1. orthorhombic V3GaN (Cmcm), no spin: r2SCAN volume 11.8 Å³/atom
2. tetragonal AuUSe (P4/nmm): PBE volume 22.9 Å³/atom
3. AgInSe2 (R-3m): PBE density 6.86 g/cm³, energy above competing phases 101 meV/atom, cohesive energy 2.84 eV/atom, states at Fermi level 0.35 per eV per atom [experiment: AgInSe2 (I-42d): cohesive energy = 3.122 eV per atom (mass spectrometry); AgInSe2 (chalcopyrite, I-42d): density = 5.81 g/cm³ (X-ray)]
4. tetragonal Gd2S3 (I-42d): r2SCAN formation energy -2.33 eV/atom
5. rhombohedral LiY2CuSe4 (R-3m): r2SCAN magnetic moment 0.00 μB/atom
6. cubic GeAsH (P213): r2SCAN+rVV10 magnetic moment 0.00 μB/atom
7. tetragonal YNi9Si4 (I4/mcm): r2SCAN magnetic moment 0.00 μB/atom
8. ZnSnSb2 (I-42d): PBE volume 32.7 Å³/atom